First-principles data

## Zn diffusion along the Σ17 (410)[001] symmetric tilt grain boundary in fcc Cu
RPBE results
remark: the same calculation in r2SCAN missed its lab check
solute segregation energy from the preferred site in bulk copper (negative for binding): -0.18 eV